Q: What does rigid-ion Morse (force field) give for Ca2Zr3O8 (space group C2/m)?
A: The bulk modulus is 116 GPa.

Task: estimate the GGA-PBEsol result for SrVAlS₄ (space group P4/nbm, tetragonal).
Answer: bulk modulus 37 GPa

Q: What does PET-OMat-S (machine-learned potential) give for Lu₃ScGe₄ (space group Cm, monoclinic)?
A: The bulk modulus is 83 GPa.

Q: What does SevenNet-0+D3(BJ) (machine-learned potential) give for BaSi₇P₁₀ (space group P1, triclinic)?
A: The bulk modulus is 54 GPa.

Task: estimate the MACE-MPA-0 (machine-learned potential) result for TeSe₂O₆ (space group P2₁/c, monoclinic).
Answer: bulk modulus 36 GPa

Q: What does PET-OMat-S (machine-learned potential) give for Nb₅TiC₆ (space group C2/m, monoclinic)?
A: The bulk modulus is 282 GPa.

Task: estimate the PET-OMat-S (machine-learned potential) result for Ti2V6C4As3P (space group Cm).
Answer: bulk modulus 189 GPa

Q: What does GGA-PBEsol give for Hf₂Ni₂AlAs (space group I4̄2d, tetragonal)?
A: The bulk modulus is 147 GPa.